{"formula": "orthorhombic Si₂N₂O", "sg": "#36", "case": "complex of O on the N site and a H interstitial, charge -1, spin 1/2, about C1 symmetry, nucleus: Si with 1 O at 1.63 Å and 3 N at 1.73 Å, 4.99 Å from the atom with the most spin", "xc": "PBEsol on HSE06 geometries", "remark": "this charge is never the stable one; the isotropic part lacks core polarization", "isotropic hyperfine constant a(²⁹Si) [MHz]": -30.9, "anisotropic HF interaction constant b for ²⁹Si (defined by A∥ = a + 2b) [MHz]": -1.52}